First-principles data

TlVO3 (R-3) / r²SCAN+rVV10 / mean electron effective mass: 2.05 m_e